Computed values

[r2SCAN] Li4Dy3BiS8 in R-3m: m_n* parallel to the (001) plane = 0.54 m_0, effective mass of electrons along the crystallographic c axis = 0.69 m_0
[r2SCAN+rVV10] C8H6Br2O2 in P21/c: effective electron mass in the b direction = 1.5 m_0, electron m* at 13° relative to the a axis = 1.5 m_0, electron effective mass in a direction tilted 13 degrees from the perpendicular to the ab plane = 4.5 m_0
[r2SCAN] KNaNbO5Sm in P4/nmm: m_n* parallel to the (001) plane = 0.78 m_0, effective mass of electrons along the crystallographic c axis = 1.1 m_0
[r2SCAN+rVV10] LiBiO2 in P4/nmm: m_n* parallel to the (001) plane = 0.16 m_0, effective mass of electrons along the crystallographic c axis = 1.7 m_0
[r2SCAN] BiF6HgLi in P-31c: m_n* parallel to the (001) plane = 0.82 m_0, effective mass of electrons along the crystallographic c axis = 1.1 m_0
[r2SCAN+U] BaFeO4Y in Pnma: effective electron mass in the b direction = 4.3 m_0, electron effective mass along [100] = 10 m_0, effective mass of electrons along the crystallographic c axis = 22 m_0
[r2SCAN+rVV10] RbHgBrCl2 in Cmcm: effective electron mass in the b direction = 0.41 m_0, electron effective mass along [100] = 0.51 m_0, effective mass of electrons along the crystallographic c axis = 0.59 m_0
[r2SCAN] ZnCm2TiO6 in P21/c: effective electron mass in the b direction = 2.3 m_0, electron effective mass along a direction 4° from [001] = 6.0 m_0, electron mass in a direction 4° away from the perpendicular to the b–c plane = 41 m_0
[r2SCAN] Ag6Si2O7 in C2/m: electron m* at 3° relative to the a axis = 0.43 m_0, effective electron mass in the b direction = 0.56 m_0, electron effective mass in a direction tilted 3 degrees from the perpendicular to the ab plane = 0.70 m_0
[r2SCAN+U] Be2CsF8U in R32: m_n* parallel to the (001) plane = 2.6 m_0, effective mass of electrons along the crystallographic c axis = 3.4 m_0
[r2SCAN] HgLiO4P in I-4: m_n* parallel to the (001) plane = 0.67 m_0, effective mass of electrons along the crystallographic c axis = 0.62 m_0
[r2SCAN+U] H6LiMn3O24Se8 in R-3: m_n* parallel to the (001) plane = 1.1 m_0, effective mass of electrons along the crystallographic c axis = 12 m_0